Computed values

[PBEsol on r²SCAN geometries] Zr-site Ge in amorphous Zr41Si11N48, mean over sites (remark: not checked against measurements; a learned potential made the glass): E_f of the substitutional defect relative to bulk Ge and bulk Zr = 4.08 eV
[RPBE on rescaled rev-vdW-DF2 geometries] one H atom replacing one Si atom 2.5 Å under the Si-terminated (112) face of MoSi2 in its tetragonal form, H sits at the side of the vacancy, whose formation is included (remark: the same calculation in rev-vdW-DF2 missed its lab check on pure metals; metastable, as a structure with a displaced host atom lies lower): ΔE_sub for H replacing Si, gas-phase ½ H2 and solid Si references = 1.78 eV, segregation energy relative to the equivalent site 4.4 Å below the surface (negative if this site is favored) = -0.66 eV
[BEEF-vdW on rescaled rev-vdW-DF2 geometries] S on one top-plane Si site of the Si-terminated C49-TiSi2(021) surface, axes a < c < b (remark: the same calculation in rev-vdW-DF2 missed its lab check on pure metals; the real surface would probably be partly covered by its own adatoms): substitution energy ΔE_sub (S reservoir: H2S gas minus H2, Si reservoir: solid Si) = -1.56 eV, segregation energy relative to the equivalent site 5.4 Å below the surface (negative if this site is favored) = -2.08 eV
[RPBE on rescaled rev-vdW-DF2 geometries] substitutional S at a top-layer Al site of the Al-terminated NiAl(100) surface (remark: the same calculation in rev-vdW-DF2 missed its lab check on pure metals; the clean slab may be magnetic; metastable, as the impurity lies over 1 eV lower away from the site): substitution energy ΔE_sub (S reservoir: H2S gas minus H2, Al reservoir: solid Al) = 0.56 eV